Calculated properties

Within r2SCAN, tetragonal ordered W0.5Mo0.5O3 (space group P4mm) (remark: doubtful) is found to have a hole mass (harmonic mean over directions) of 1.629 m_e. trigonal ordered Mg0.5Zn0.5S0.5Se0.5 (space group P3m1) was studied in PBE, where its volume equals 23.4 Å³ per atom. tetragonal Sr3AlNbO7 (space group I4mm) was studied in SevenNet-l3i5 (machine-learned potential), where its lowest optical phonon at the zone centre (negative if imaginary) equals 71.52 cm⁻¹. monoclinic GeSi2O6 (space group C2) was studied in PBEsol+D3(BJ) (remark: doubtful: it includes the strain energy of another functional's geometry), where its formation energy equals -2.40 eV per atom. orthorhombic IrCu2NiAl4 (space group Pmm2) was studied in LDA, where its density of states within about 0.2 eV of the Fermi level equals 0.325 states/eV per atom. Within PBEsol, hexagonal Ta2NbC3 (space group P-62c) is found to have a density of states within about 0.4 eV of the Fermi level of 0.564 states/eV per atom. trigonal VGe2Sb (space group P3m1) (at p = 2 GPa) was studied in r2SCAN+rVV10, where its density of states within about 0.4 eV of the Fermi level equals 0.583 states/eV per atom. Within PET-MAD-S 1.6 (machine-learned potential), orthorhombic GeSi2 (space group Imma) is found to have a bulk modulus of 81 GPa.